Calculated properties

At the rev-vdW-DF2 level, the dissociation of adsorbed RuCl(CO)3 into adsorbed Ru(CO)3 and adsorbed Cl on the Ru/Si-terminated (110) surface of CsCl-type RuSi shows a Ru-Cl separation at the saddle point for the dissociating bond of 3.10 Å, a ν_imag of the transition state (magnitude, slab frozen) of 84 cm-1, a net Bader charge of the adsorbate at the transition state of -0.63 e and a zero-point vibrational energy correction to the forward reaction barrier of -0.01 eV.
At the rev-vdW-DF2 level, the elementary step RuCl4* + Zn* → RuCl3* + ZnCl* on Ru(0001) (remark: the saddle is only one stage's, and another may be higher; a lower path, on which other bonds change too, may exist; DFT didn't follow the whole path) shows a Ru-Cl separation at the saddle point for the dissociating bond of 5.38 Å, a r(Cl···Zn) of the newly forming bond in the transition structure of 2.13 Å, a ν_imag of the transition state (magnitude, slab frozen) of 27 cm-1, a net Bader charge of the adsorbate at the transition state of -0.75 e and a zero-point vibrational energy correction to the forward reaction barrier of -0.02 eV.